Compound & Symmetry & System & Theory & Remark & Result & experiment \\
\hline
Ba$_2$ZrSnO$_6$ & P4/mmm, #123 & +3.6% biaxial strain in (110), no Poisson relaxation & GGA-PBEsol & doubtful & hole mass (harmonic mean over directions) 1.232 m_e & - \\
GeSi$_2$O$_6$ & C222, #21 & at 6 gigapascals & PW91 & doubtful & hole mass (harmonic mean over directions) 2.577 m_e & - \\
Mg5CdO6 & C2/m & +1.5% biaxial strain in the (001) plane & LDA & doubtful & hole mass (harmonic mean over directions) 1.264 m_e & - \\
CsPt$_2$Se$_3$ & R$\bar{3}$m, #166 & constrained to the CsPt$_2$S$_3$ lattice & r²SCAN & doubtful & hole mass (harmonic mean over directions) 1.126 m_e & - \\
SrCaAsI & Pmm2 & - & optB88-vdW & - & hole mass (harmonic mean over directions) 0.860 m_e & - \\
Rb$_2$Mg$_8$YLuSb$_8$ & C2/m, #12 & - & revPBE & - & hole mass (harmonic mean over directions) 0.193 m_e & - \\
HfTiO$_4$ (hafnium titanate) & P2$_1$, #4 & +1% uniaxial strain parallel to [100] & GGA-PBEsol & doubtful & hole mass (harmonic mean over directions) 2.578 m_e & - \\
cubic BaZrO3 & Pm-3m & -2.4% uniaxial strain along [110], other dimensions held & vdW-DF-cx & doubtful & hole mass (harmonic mean over directions) 1.164 m_e & - \\
Ge$_4$SeS$_3$ & Pm, #6 & - & rev-vdW-DF2 & - & hole mass (harmonic mean over directions) 0.469 m_e & - \\
PbSnHf$_2$O$_6$ & P4/mmm, #123 & - & optB88-vdW & doubtful & hole mass (harmonic mean over directions) 0.451 m_e & - \\
ScGe$_2$SbS$_5$ & P3m1, #156 & - & GLLB-SC & - & hole mass (harmonic mean over directions) 1.056 m_e & - \\
MgZn$_3$S$_4$ & Pmm2, #25 & (001) in-plane biaxial strain of +1% & LDA & - & hole mass (harmonic mean over directions) 0.472 m_e; energy relative to the unstrained cell 0.973 meV/atom; mean in-plane stress, positive in tension 0.777 GPa & - \\
ScGe$_2$SbTe$_5$ & P3m1, #156 & (0001) in-plane biaxial strain of +1.5% & rev-vdW-DF2 & - & hole mass (harmonic mean over directions) 0.127 m_e; energy relative to the unstrained cell 3.129 meV/atom; mean in-plane stress, positive in tension 1.152 GPa & - \\
Ba$_2$ZrTiO$_6$ & Fm$\bar{3}$m, #225 & +0.5% uniaxial strain parallel to [110] & GGA-PBEsol & doubtful & hole mass (harmonic mean over directions) 1.189 m_e & - \\
Sc3AlO6 & R-3 & - & GGA-PBEsol & doubtful & hole mass (harmonic mean over directions) 2.635 m_e & - \\
SrMgS$_2$ & P4/mmm, #123 & constrained to the SrMgSe$_2$ lattice & AM05 & - & hole mass (harmonic mean over directions) 0.449 m_e & - \\
MgHg$_2$Zn$_2$S$_5$ & Imm2, #44 & - & GGA-PBEsol & - & hole mass (harmonic mean over directions) 0.317 m_e & - \\
HfTi3O8 & C2/m & - & GGA-PBE & - & hole mass (harmonic mean over directions) 3.044 m_e & - \\
NaMnBi & P4/nmm, #129 & (110) in-plane biaxial strain of -1.5% & r²SCAN & - & hole mass (harmonic mean over directions) 0.272 m_e; largest spin moment on one atom 4.177 μB; energy relative to the unstrained cell 2.105 meV/atom; mean in-plane stress, positive in tension -0.878 GPa & unstrained NaMnBi (PbFCl type, P4/nmm): ordered moment = 4.58 μB (for Mn, extrapolated to 0 K) \\
monoclinic dilithium sulfate & - & -0.75% uniaxial strain parallel to [010] & r²SCAN+D3(BJ) & doubtful & hole mass (harmonic mean over directions) 6.491 m_e & - \\
HfMoO$_5$ & Pmn2$_1$, #31 & at 4 gigapascals & GGA-PBEsol & doubtful & hole mass (harmonic mean over directions) 3.275 m_e & - \\
PbSnO$_3$ (lead metastannate) & Pm$\bar{3}$m, #221 & constrained to the PbTiO$_3$ lattice & PW91 & - & hole mass (harmonic mean over directions) 0.626 m_e & - \\
B$_4$PN$_3$ & P$\bar{4}$3m, #215 & - & RPBE & - & hole mass (harmonic mean over directions) 0.427 m_e & - \\
InGaS$_2$ & - & isolated sheet & GLLB-SC & doubtful & hole mass (harmonic mean over directions) 3.638 m_e & - \\
MgCd$_2$ZnO$_4$ & Pm, #6 & +2% uniaxial strain parallel to [001] & GGA-PBE & - & hole mass (harmonic mean over directions) 0.376 m_e & - \\
HfZrO$_4$ (hafnium zirconate) & Pc, #7 & at 16 gigapascals & GLLB-SC & - & hole mass (harmonic mean over directions) 1.533 m_e & - \\
InGa$_2$AlS$_6$ & R3, #146 & - & GGA-PBE & - & hole mass (harmonic mean over directions) 0.635 m_e & - \\
Zr$_3$TiO$_8$ & Amm2, #38 & at 8 gigapascals & LDA & doubtful & hole mass (harmonic mean over directions) 1.654 m_e & - \\
CdNiCl$_4$ & C2/m, #12 & - & LDA+U & doubtful & hole mass (harmonic mean over directions) 1.331 m_e & - \\
CsRbSn$_2$Br$_6$ & P4/mmm, #123 & - & LAK & - & hole mass (harmonic mean over directions) 0.098 m_e & - \\
SnPt$_2$S$_2$Te$_3$Se & - & isolated sheet, uniaxial strain of -1.2% parallel to the shortest primitive vector & vdW-DF-cx & doubtful & hole mass (harmonic mean over directions) 0.629 m_e & - \\
GeCSi2O8 & P3 & at 10 GPa & r²SCAN & - & hole mass (harmonic mean over directions) 1.795 m_e & - \\